- Pb3Sn2S5 [C2/m], (010) surface, 6.3 Å film: PBEsol (remark: doubtful: it includes the strain energy of another functional's geometry) surface formation energy 0.58 J m⁻²
- GeLaPt₂Si [Pmm2, orthorhombic], (0 1 0)-oriented surface, d_slab = 15.1 Å: r2SCAN (remark: doubtful: it includes the strain energy of another functional's geometry) surface formation energy 1.12 J m⁻²